DFT results

Ni2Sn3, (0001)-oriented film, about 11 Å thick, with Co for the outermost Ni
functional: HSE12
electronic density of states near the Fermi level (within about 0.2 eV): 0.385 states/eV per atom
spin polarisation near the Fermi level: 0.16 %
maximum atom-resolved spin moment: 1.934 μB

ordered H3In0.5Ga0.5NF3 in Cm
functional: PBEsol+D3(BJ)
average volume per atom: 10 A^3/atom

Rb2RuCl5Br in I4mm, (100) surface plane, 7.0 Å film
functional: HSEsol
CBM depth below vacuum: 5.4 eV

half-Heusler ZrCoBi
functional: PBEsol+DMFT
largest persistent d-electron local moment in the paramagnet: 0.049 μB
maximum short-time (τ = 0) d-shell moment: 1.353 μB

Y3IrNi2Al3 in P31m, neutral Al self-interstitial, 27-atom cell
functional: OFR2
electronic density of states near the Fermi level (within about 0.4 eV): 0.618 states/eV per atom

AgZn2GaS4, (100)-oriented film, about 11 Å thick ({110} on the underlying tetragonal axes), with Te for the outermost S
functional: PBEsol
valence band maximum below the vacuum level: 5.3 eV

Sc3Zr3MnBiSb in P-6
functional: TM
electronic density of states near the Fermi level (within about 0.4 eV): 0.967 states/eV per atom
spin polarisation near the Fermi level: 22.46 %
maximum atom-resolved spin moment: 2.177 μB

GaS in C2/m, neutral Ga-site vacancy (site 1 of 3), 36-atom cell, S-rich
functional: PBEsol+D3
remark: doubtful: it includes the strain energy of another functional's geometry
E_form: 2.1 eV

V2Cr2Al5 in Immm
functional: vdW-DF2
magnetic moment: 0.2 μB per atom

CrIr in P4/mmm
functional: PBEsol
calculated VBM–CBM gap: 0.0 eV

GaBi2 in I4/mmm
functional: PBEsol
lowest zone-centre optic mode frequency (negative when imaginary): 44.41 1/cm

BaCuSn in P63/mmc, neutral Sn interstitial, 24-atom cell, from the pure elements
functional: r2SCAN+SOC
remark: doubtful: it includes the strain energy of another functional's geometry
E_form: -0.4 eV

Sc5Pb3 in P6_3/mcm, substitutional Bi impurity at the Pb site, 1 in 12
functional: r2SCAN
electronic density of states near the Fermi level (within about 0.4 eV): 0.706 states/eV per atom

TaSe4 in P4/mcc
functional: PBEsol
average volume per atom: 22 A^3/atom

USbS in P4/nmm, (100) surface plane, 8.0 Å film
functional: LDA
remark: doubtful: it includes the strain energy of another functional's geometry
surface energy σ: 1.0 J m⁻²

La3BiO in R-3m
functional: PBEsol
electronic density of states near the Fermi level (within about 0.4 eV): 1.038 states/eV per atom